First-principles data

DD-RSH-CAM run on Lu6TeO12 (R-3), at the lattice parameters of Bi6TeO12 finished: computed band gap = 5.1 eV
HSE12s run on FeGa2Al6 (P-62m) (remark: doubtful: it relaxed to a cell whose proportions differ from the given one's by over 8%) finished: computed band gap = 0.0 eV